- orthorhombic ZnAlNO [Pca21, orthorhombic]: OFR2 CBM effective mass 0.28 m₀
- Pd3Te8 [R-3], neutral Te-on-Pd antisite, 33-atom cell: hybrid DFT (HSE06) electronic density of states near the Fermi level (within about 0.4 eV) 0.443 states/eV per atom
- monoclinic CaCu4Al8 [C2/m, monoclinic], lead substituting for aluminum (14-fold site), 1 out of 16: DFT (r2SCAN) a 10.34 Å, b-axis length 8.783 Å, c-axis length 5.166 Å, mean dopant-site bond length (CN = 14) 3.004 Å, relative change in volume per atom 3.509 %
- tetragonal Zr2PdAl(110) [P4/mmm, tetragonal], 4.2-Å-thick slab: DFT (r2SCAN) average nearest-neighbor distance 2.767 Å, height difference between the highest and lowest nuclei in the film 2.252 Å, shortest interatomic distance 2.758 Å
- monoclinic Hf3ZnGa3 [C2/m, monoclinic]: DFT (r2SCAN) a 10.08 Å, b-axis length 3.964 Å, c-axis length 13.11 Å
- monoclinic TiMoSi4(100) [C2/m, monoclinic], 13.5-Å-thick slab: DFT (r2SCAN) surface energy σ 1.32 J m⁻²
- A15 Nb3Te, chlorine substituting for tellurium, 1 out of 16: hybrid DFT (HSE06) (remark: doubtful) energy of substitution 2.91 eV
- orthorhombic Hf2NiSi3 [Fmmm, orthorhombic], neutral nickel vacancy, supercell size: 36 atoms, reference: pure elements: DFT (r2SCAN) ΔEf 1.32 eV
- rhombohedral Ga7Te10 [R32, rhombohedral], gold substituting for tellurium (site 2 of 5), 1 out of 20: DFT (LDA) (remark: doubtful: it includes the strain energy of another functional's geometry) energy of substitution 1.43 eV
- orthorhombic Hf2TiNi4Si4 [Immm, orthorhombic], neutral hafnium vacancy, 33 atoms/cell: r2SCAN+rVV10 electronic density of states near the Fermi level (within about 0.4 eV) 0.493 states/eV per atom
- LiNbO3-type ZnGeO3 [R3c], Ga substituting for Zn, 1 in 8: DFT (PBEsol) energy of substitution 0.13 eV
- cubic IrSn2 [Fm-3m, cubic], arsenic substituting for tin, 1 out of 16: SOGGA (remark: doubtful: it includes the strain energy of another functional's geometry) energy of substitution 0.40 eV